According to SCAN+rVV10, the (001) surface plane of cubic palladium bismuth arsenide PdBiAs (P2_13) (9.5 Å thick film) (remark: doubtful: it includes the strain energy of another functional's geometry) has a surface energy σ of 0.75 J m-2.

According to rVV10, orthorhombic tin selenide (Pnma) has a calculated largest gap near E_F of 0.552 eV and a calculated energy gap between occupied and unoccupied states of 0.552 eV. As measured, it has a band gap of 0.9 eV (approximate).

According to HSE06, the (110) surface plane of tetragonal titanium tungsten nitride TiWN (I4_1md) (8.9 Å thick film) (remark: doubtful: it includes the strain energy of another functional's geometry) has a surface energy σ of 3.10 J m-2.

At the LDA level, As incorporated on the Se sublattice (As_Se) (site 1 of 4) in trigonal HfSeTe (P3m1) (substitution level 1/16) (remark: doubtful: it includes the strain energy of another functional's geometry) shows a substitution energy of 1.65 eV.

At the DD-PBE0 level, Zr incorporated on the Hf sublattice (Zr_Hf) in trigonal Hf2CN4 (P-3m1) (substitution level 1/8) shows a calculated largest gap near E_F of 3.579 eV and a calculated energy gap between occupied and unoccupied states of 3.579 eV.

At the PBEsol level, monoclinic intermetallic Zr2WCr2Mo (C2/m) shows an enthalpy of formation of -0.07 eV atom⁻¹.

According to HSE06, RuInO4 (P2/c) (remark: not the ground state) has an enthalpy of formation of -1.17 eV atom⁻¹.

According to LDA, a neutral Te-site vacancy (V_Te) (next to 3 Bi and 3 Sb) in trigonal BiSb2Te3 (P-3m1) (vs. pure elements, 48 atoms/cell) (remark: doubtful: it includes the strain energy of another functional's geometry) has a defect formation energy of 2.23 eV.